Computed values

PBE0-D3(BJ)/SMD//B3LYP-D4 with no outer waters predicts that the aqueous conversion of [Cd(HO2)2(H2O)4] (octahedral, singlet, ligand bound by 2 O, protonated at O ×2) to [Cd(HO2)2(H2O)3] (square pyramidal, singlet, ligand bound by 2 O, protonated at O ×2) (balanced by liquid water; ligand, in any protonation state: peroxide) (remark: not checked against measurements) has a standard Gibbs energy change at 25 °C of -10.0 kJ/mol.

ωB97M-V/SMD//B3LYP-D4 with no outer waters gives the aqueous conversion of [Sn(C5H7O2)(H2O)2]⁺ (distorted seesaw, singlet, ligand bound by 2 carbonyl O) to [Sn(C5H7O2)(H2O)]⁺ (trigonal pyramidal, singlet, ligand bound by 2 carbonyl O) (balanced by liquid water; ligand, in any protonation state: acetylacetonate) (remark: not checked against measurements) a standard Gibbs energy change at 25 °C of 4.5 kJ/mol.

LC-ωPBE-D3(BJ)/SMD//B3LYP-D4 with no outer waters predicts that the aqueous conversion of [Mn(C2H2N3)(H2O)5]⁺ (octahedral, sextet, ligand bound by 1 ring N) to [Mn(C2H2N3)(H2O)4]⁺ (trigonal bipyramidal, sextet, ligand bound by 1 ring N) (balanced by liquid water; ligand, in any protonation state: 1,2,4-triazole) (remark: not checked against measurements) has a standard Gibbs energy change at 25 °C of 6.8 kJ/mol.

PBE0-D3(BJ)/SMD//B3LYP-D4 with no outer waters gives the aqueous conversion of [Ru(C6H5O7)(OH)(H2O)2]⁻ (octahedral, doublet, ligand bound by 1 alcohol O and 2 carboxyl O, protonated at carboxyl O) to [Ru(C6H5O7)(OH)(H2O)2]⁻ (octahedral, doublet, ligand bound by 1 alcohol OH and 2 carboxyl O, protonated at coordinated alcohol O) (ligand, in any protonation state: citrate) (remark: not checked against measurements) a standard Gibbs energy change at 25 °C of 11.3 kJ/mol.

ωB97M-V/SMD//B3LYP-D4 with no outer waters predicts that the aqueous conversion of [Y(H2PO4)(H2O)7]²⁺ (square antiprismatic, singlet, ligand bound by 1 phosphoryl O, protonated at phosphoryl O ×2) to [Y(H2PO4)(H2O)6]²⁺ (capped trigonal prismatic, singlet, ligand bound by 1 phosphoryl O, protonated at phosphoryl O ×2) (balanced by liquid water; ligand, in any protonation state: phosphate) (remark: not checked against measurements) has a standard Gibbs energy change at 25 °C of 3.4 kJ/mol.

LC-ωPBE-D3(BJ)/SMD//B3LYP-D4 with no outer waters predicts that the aqueous conversion of [Sb(C3H2O4)(OH)(H2O)] (seesaw, singlet, ligand bound by 2 carboxyl O) to [Sb(C3H3O4)(OH)2] (trigonal pyramidal, singlet, ligand bound by 1 carboxyl O, protonated at carboxyl O) (balanced by liquid water; ligand, in any protonation state: malonate) (remark: not checked against measurements) has a standard Gibbs energy change at 25 °C of 4.3 kJ/mol.

LC-ωPBE-D3(BJ)/SMD//B3LYP-D4 with no outer waters gives the aqueous conversion of [Al(C6H4O2)(H2O)4]⁺ (octahedral, singlet, ligand bound by 2 phenolic O) to [Al(C6H5O2)(OH)(H2O)4]⁺ (octahedral, singlet, ligand bound by 1 phenolic O, protonated at phenolic O) (balanced by liquid water; ligand, in any protonation state: catecholate) (remark: not checked against measurements) a standard Gibbs energy change at 25 °C of 36.2 kJ/mol.

LC-ωPBE-D3(BJ)/SMD//B3LYP-D4 with no outer waters gives the aqueous conversion of [Co(C3H4N2)(OH)(H2O)4]⁺ (octahedral, quartet, ligand bound by 1 ring N, protonated at ring N) to [Co(C3H4N2)(OH)(H2O)3]⁺ (trigonal bipyramidal, quartet, ligand bound by 1 ring N, protonated at ring N) (balanced by liquid water; ligand, in any protonation state: imidazole) (remark: not checked against measurements) a standard Gibbs energy change at 25 °C of -3.1 kJ/mol.

PBE0-D3(BJ)/SMD//B3LYP-D4 with no outer waters gives the aqueous conversion of [CoF6]³⁻ (octahedral, singlet) to [CoF6]³⁻ (octahedral, quintet) (remark: not checked against measurements; a species may have a lower form) a standard Gibbs energy change at 25 °C of -51.8 kJ/mol.

LC-ωPBE-D3(BJ)/SMD//B3LYP-D4 with no outer waters predicts that the aqueous conversion of [Ru(NH2OH)2(H2O)4]³⁺ (octahedral, doublet, ligand bound by 1 O on N and 1 amine N, protonated at O on N and amine N) to [Ru(NH2OH)2(H2O)4]³⁺ (octahedral, doublet, ligand bound by 2 amine N, protonated at O on N ×2) (ligand, in any protonation state: hydroxylamine) (remark: not checked against measurements) has a standard Gibbs energy change at 25 °C of 0.7 kJ/mol.

PBE0-D3(BJ)/SMD//B3LYP-D4 with no outer waters predicts that the aqueous conversion of [Cu(C5H7O2)(OH)]⁻ (T-shaped, singlet, ligand bound by 2 carbonyl O) to [Cu(C5H7O2)(OH)]⁻ (linear, singlet, ligand bound by 1 carbonyl O) (ligand, in any protonation state: acetylacetonate) (remark: not checked against measurements) has a standard Gibbs energy change at 25 °C of 0.2 kJ/mol.

LC-ωPBE-D3(BJ)/SMD//B3LYP-D4 with no outer waters gives the aqueous conversion of [RuO(H2O)5]²⁺ (octahedral, triplet) to [Ru(OH)2(H2O)4]²⁺ (octahedral, singlet) (water gained or lost referenced to the liquid) (remark: not checked against measurements) a standard Gibbs energy change at 25 °C of 29.3 kJ/mol.

PBE0-D3(BJ)/SMD//B3LYP-D4 with no outer waters predicts that the aqueous conversion of [SiF2(OH)2] (tetrahedral, singlet) to [SiF2(OH)2(H2O)] (trigonal bipyramidal, singlet) (water gained or lost referenced to the liquid) (remark: not checked against measurements) has a standard Gibbs energy change at 25 °C of 28.4 kJ/mol.

ωB97M-V/SMD//B3LYP-D4 with 12 explicit outer waters and a learned potential's vibrations gives the aqueous conversion of [Cu(C3H6NO3)(H2O)2] (T-shaped, singlet, ligand bound by 1 amine N, protonated at alcohol O) to [Cu(C3H6NO3)(H2O)2] (trigonal planar, singlet, ligand bound by 1 amine N, protonated at alcohol O) (ligand, in any protonation state: L-serinate) (remark: not checked against measurements; unsure by about 10 kJ/mol) a standard Gibbs energy change at 25 °C of 16.0 kJ/mol.

r2SCAN-D4/SMD//B3LYP-D4 with no outer waters gives the aqueous conversion of [MoCl2(OH)4]²⁻ (octahedral, triplet) to [MoOCl2(OH)2]²⁻ (trigonal bipyramidal, triplet) (water gained or lost referenced to the liquid) (remark: not checked against measurements) a standard Gibbs energy change at 25 °C of 14.8 kJ/mol.

PBE0-D3(BJ)/SMD//B3LYP-D4 with no outer waters predicts that the aqueous conversion of [Ru(C4H13N3)(H2O)3]³⁺ (octahedral, doublet, ligand bound by 3 amine N) to [Ru(C4H14N3)(OH)(H2O)3]³⁺ (octahedral, doublet, ligand bound by 2 amine N, protonated at amine N) (balanced by liquid water; ligand, in any protonation state: diethylenetriamine) (remark: not checked against measurements) has a standard Gibbs energy change at 25 °C of 15.3 kJ/mol.